Computed values

With r²SCAN, we obtain for ZrMn₄Si₂ (#136) an enthalpy of formation of -0.45 eV atom⁻¹.

Calculations on D8₈ Mn₅Si₃ with r²SCAN yield an enthalpy of formation of -0.38 eV atom⁻¹. In the lab, Mn5Si3 (P63/mcm) shows a formation enthalpy of -48 kcal/mol (D88, 298 K).

With r2SCAN+rVV10, we obtain for TlYTe₂ (#166) an enthalpy of formation of -1.24 eV atom⁻¹.

With r²SCAN, we obtain for MnP-type RhSb an enthalpy of formation of -0.52 eV atom⁻¹.

Calculations on Ti₂Rh₅Al (#55) with r²SCAN yield an enthalpy of formation of -0.91 eV atom⁻¹.

Calculations on Mg₂NbN₃ (#36) with r²SCAN yield an enthalpy of formation of -1.20 eV atom⁻¹.

With HSE06, we obtain for Ag₂SiS₃ (#36) an enthalpy of formation of -0.47 eV atom⁻¹.

With r²SCAN, we obtain for Zn₂GeS₄ (#121) an enthalpy of formation of -0.73 eV atom⁻¹.